Q: What does r2SCAN give for Sc<sub>2</sub>Si<sub>4</sub>O<sub>11</sub> (No. 20) (remark: without LO-TO splitting)?
A: The highest-frequency Γ mode without LO–TO splitting is 1199 cm⁻¹.

Task: estimate the r2SCAN result for the (001) surface plane of Mg<sub>2</sub>YLa<sub>2</sub> (No. 139).
Answer: work function φ 2.79 eV

Q: What does Boltzmann equation in r²SCAN, with Tl's mass set to 39 give for NiBiPb<sub>6</sub>TlSi<sub>6</sub>O<sub>21</sub> (No. 161) (temperature: 300, mass of: Tl, mass: 39.0)?
A: The mean phonon Γ/ω at 300 K (r2SCAN BTE, atomic mass of one species altered) is 5.52 %, the relative coherence contribution to the lattice thermal conductivity at 300 K (BTE, r2SCAN, one element's mass changed) is 60.46 %, the Γ<sub>4ph</sub>/Γ<sub>total</sub> of heat-carrying phonons at 300 K (r2SCAN, BTE, mass of one element changed) is 17.8 % and the mean free path Λ<sub>50</sub> at which the normalized cumulative κ<sub>lat</sub> reaches 0.5 (r²SCAN BTE, one element's mass modified, T = 300 K) is 12.2 nm.

Q: What does G0W0 from r²SCAN give for NbS (P-6m2)?
A: The hot-electron lifetime at 2 eV (G0W0) is 4.7 fs, the hot-electron inelastic mean free path at 2 eV calculated with G0W0 is 2.0 nm, the hot-electron inelastic mean free path at 5 eV calculated with G0W0 is 0.9 nm, the G0W0 hole lifetime at 2 eV is 8.2 fs and the G0W0 hole inelastic mean free path at 2 eV is 2.6 nm.

Q: What does HSE06 give for GaCd<sub>2</sub>SbS<sub>2</sub> (No. 36)?
A: The computed minimum direct energy gap is 0.83 eV and the computed band gap in the presence of spin-orbit coupling is 0.76 eV.

Q: What does r2SCAN give for GaB4N5 (I-4m2) (temperature: 300, grain: 20)?
A: The r2SCAN BTE lattice thermal conductivity along c at 300 K is 83.05 W m-1 K-1.

Task: estimate the r2SCAN result for tetragonal AlGeTaO6 (P4_2nm).
Answer: crystal density 6.97 g/cm^3, decomposition energy (negative if stable) 37 meV atom⁻¹ and atomization energy per atom 6.32 eV/atom

Q: What does r2SCAN give for WMg<sub>2</sub>BaN<sub>4</sub> (No. 121)?
A: The crystal density is 5.98 g/cm^3, the decomposition energy (negative if stable) is 99 meV atom⁻¹ and the atomization energy per atom is 5.07 eV/atom.